[r2SCAN+U] Na2AgNiO4 (space group P2/m): ⟨q_Bader⟩(Na) = 0.87 e, ⟨q_Bader⟩(Ag) = 1.15 e, ⟨q_Bader⟩(Ni) = 1.43 e, ⟨q_Bader⟩(O) = -1.08 e
[r2SCAN+rVV10] Rb2PbS2 (rubidium lead sulfide) (space group P21/c, no. 14): n-type DOS effective mass = 0.88 m₀, effective density of states in the conduction band at room temperature = 2.1e+19 per cm³, energy difference between the first and second conduction bands = 0.23 eV, effective mass (holes) = 2.5 m₀, hole DOS effective mass = 2.0 m₀, 300 K effective density of valence-band states N_V = 7.4e+19 per cm³
[DFT-r2SCAN] Sr2ZnPtO6 (strontium zinc platinum oxide) (space group R-3, no. 148): reflectance (λ = 450 nm) = 14 %, reflectance (λ = 550 nm) = 9 %, reflectance (λ = 633 nm) = 16 %, reflectance (λ = 650 nm) = 17 %
[DFT-r2SCAN] CaAg2O4 (calcium silver oxide) (space group I41/a, no. 88): second-order elastic constant C16 = 17.6 GPa
[r2SCAN+rVV10] KGdSiSe4 (space group P21): n-type DOS effective mass = 41 m₀, effective density of states in the conduction band at room temperature = 6.6e+21 per cm³, spacing of the two lowest conduction bands in the spin channel of the CBM = 0.00 eV, effective mass (holes) = 0.90 m₀, hole DOS effective mass = 2.1 m₀, 300 K effective density of valence-band states N_V = 7.9e+19 per cm³
[DFT-HSE06] C9H10ClF2NPd (space group P-1, no. 2): calculated bandgap = 4.22 eV
[DFT-r2SCAN] Cm(BF4)3 (space group P63/m, no. 176): mean Bader volume per curium atom = 15.9 Å^3, ⟨V_Bader⟩(B) = 1.0 Å^3, ⟨V_Bader⟩(F) = 14.5 Å^3
[DFT-r2SCAN] Co2CuGe (cobalt copper germanide) (space group I4/mmm, no. 139): ρλ along the worst axis = 19.2 ×10⁻¹⁶ Ω m²
[DFT-r2SCAN] Ca-Cu-Au compound CaCuAu11 (space group C2/m, no. 12): reflectance (λ = 450 nm) = 48 %, reflectance (λ = 550 nm) = 60 %, reflectance (λ = 633 nm) = 71 %, reflectance (λ = 650 nm) = 73 %
[r2SCAN+U] Na2LiNpI6 (sodium lithium neptunium iodide) (space group R3, no. 146): formation energy per atom = -1.43 eV atom⁻¹
[r2SCAN+rVV10] Ca-Zn-Bi compound Ca2ZnBi2 (space group P21/c, no. 14): shortest Zn–Bi bond length = 2.69 Å, shortest Ca–Bi bond length = 3.19 Å
[DFT-r2SCAN] Na2TlInO4 (sodium thallium indium oxide) (space group P2/m, no. 10): electron mass 3° off the a-axis = 0.27 m₀, electron m* (∥ b) = 0.28 m₀, electron effective mass at 3° from c* = 0.34 m₀
[DFT-r2SCAN] Ba2CuF6 (barium copper fluoride) (space group I4/mmm, no. 139): Cu quadrupolar coupling constant C_Q (absolute value) = 114 MHz, highest nuclear quadrupole resonance frequency of copper = 57.0 MHz
[r2SCAN + spin-orbit coupling] C14H18N2O3S (space group P-1, no. 2): valence-band spin splitting Δ_v = 0.00 meV, valence-band spin-splitting coefficient α = 0.00 eV Å, energy separation of the spin-split conduction bands = 0.00 meV, linear spin-splitting coefficient of the conduction band = 0.00 eV Å
[r2SCAN+rVV10] Zr4AsTe5 (space group C2/m): ⟨q_Bader⟩(Zr) = 1.66 e, ⟨q_Bader⟩(As) = -1.87 e, ⟨q_Bader⟩(Te) = -0.95 e
[DFT-r2SCAN] Ag5AuF6 (silver gold fluoride) (space group C2/m, no. 12): volume per atom = 14.9 Å3/atom